compound, symmetry, method, remark, mixing energy relative to Th and Y in the Fm-3m structure [meV/atom]
YTh, P4/mmm, TPSS, doubtful, 23.82